First-principles data

Q: What does AM05 give for CuRh2O4 (Fd-3m) (+1.5% uniaxial strain along [110], other dimensions held) (remark: doubtful)?
A: The electronic DOS in a window of about ±0.4 eV centered on the Fermi energy is 0.657 states/eV per atom and the spin polarization around the Fermi energy is -18.24 %.

Q: What does r2SCAN+D3(BJ) give for SrInSn (Pnma)?
A: The electronic DOS in a window of about ±0.4 eV centered on the Fermi energy is 0.348 states/eV per atom.

Task: estimate the r2SCAN result for ZrNbRu2Si2 (Pm) (at 4 gigapascals).
Answer: electronic DOS in a window of about ±0.4 eV centered on the Fermi energy 0.562 states/eV per atom

Task: estimate the PBEsol result for Ni7Ge2Si2 (P3m1) (at 6 gigapascals).
Answer: electronic DOS in a window of about ±0.4 eV centered on the Fermi energy 0.493 states/eV per atom

Task: estimate the PBE result for Mn3Co6Ga2Sn (P-3m1) (remark: doubtful).
Answer: electronic DOS in a window of about ±0.4 eV centered on the Fermi energy 0.726 states/eV per atom and largest local magnetic moment (spin contribution) 2.898 Bohr magnetons

Q: What does r2SCAN give for Mn5B2Si (I4/mcm)?
A: The electronic DOS in a window of about ±0.4 eV centered on the Fermi energy is 0.517 states/eV per atom, the spin polarization around the Fermi energy is 34.14 % and the largest local magnetic moment (spin contribution) is 2.533 Bohr magnetons.

Q: What does RPBE give for HfWVC3 (P-3m1) (P-3m1 ordering, 33% unlike pairs)?
A: The electronic DOS in a window of about ±0.4 eV centered on the Fermi energy is 0.469 states/eV per atom.

Q: What does PBE give for Si11C (Cm)?
A: The electronic DOS in a window of about ±0.4 eV centered on the Fermi energy is 0.075 states/eV per atom.